DFT results

Hg3STe2 (Cmc21)
functional: optPBE-vdW
formation energy: -0.1 eV/atom

intermetallic Zr3Bi (P63/mmc)
functional: PBEsol
formation energy: -0.3 eV/atom

LiNaAl2S4 (I-4)
functional: TM
formation energy: -1.3 eV/atom

CsSrBiBr6 (cesium strontium bismuth bromide) (P312)
functional: HSE06
formation energy: -1.6 eV/atom

intermetallic W2IrAg (Pmmm)
functional: MACE-MPA-0 (machine-learned potential)
formation energy: 0.3 eV/atom

ZrAl2Si (zirconium aluminum silicide) (I-4m2)
functional: RPA@r²SCAN
formation energy: -0.5 eV/atom

In6P3SbAs2 (C2/m)
functional: PBEsol
formation energy: 0.0 eV/atom

Ta3W2Nb (Cmm2)
functional: MACE-MPA-0 (machine-learned potential)
formation energy: 0.0 eV/atom

Sn2CdMgP2As2 (P1)
functional: PBEsol
formation energy: -0.2 eV/atom

MgHfO3 (R-3)
functional: RPA@r²SCAN
formation energy: -3.4 eV/atom

Ta3Te (tantalum telluride) (Pm-3n)
functional: r²SCAN+SOC
formation energy: 0.1 eV/atom

stannic selenide (SnSe2) (R-3m)
functional: rVV10
formation energy: -0.3 eV/atom
lab value: SnSe2 (P-3m1): formation enthalpy = -125 kJ/mol (298 K)

VNiC (vanadium nickel carbide) (P-62m)
functional: r²SCAN+rVV10
formation energy: -0.2 eV/atom

Cs2K2ZnSb2 (cesium potassium zinc antimonide) (R-3m)
functional: PBEsol
formation energy: -0.4 eV/atom

AgCuIn2S4 (silver copper indium sulfide) (I-42m)
functional: SevenNet-l3i5 (machine-learned potential)
formation energy: -0.5 eV/atom

Ba2Ir2RhAuB4 (C222)
functional: HSE06
formation energy: -0.4 eV/atom

Lu2ScZrP4 (P2/m)
functional: HSE06
remark: doubtful: it includes the strain energy of another functional's geometry
formation energy: -1.7 eV/atom

intermetallic FePt5 (Cmmm)
functional: r2SCAN
formation energy: -0.2 eV/atom

Ni5Sb (nickel antimonide) (Cmmm)
functional: PBEsol
formation energy: -0.1 eV/atom

Pb4Bi2O (lead bismuth oxide) (I4/mmm)
functional: MACE-MPA-0 (machine-learned potential)
formation energy: -0.3 eV/atom

SrCaHf3O8 (Cm)
functional: r2SCAN
formation energy: -3.6 eV/atom

MnCoNi3 (Cm)
functional: MACE-MPA-0 (machine-learned potential)
formation energy: 0.0 eV/atom

In5AlAs6 (indium aluminum arsenide) (Pmm2)
functional: r2SCAN
formation energy: -0.4 eV/atom

Pt2B (platinum boride) (P63/mmc)
functional: SevenNet-0 (machine-learned potential)
remark: doubtful: it relaxed to a cell whose proportions differ from the given one's by over 8%
formation energy: -0.2 eV/atom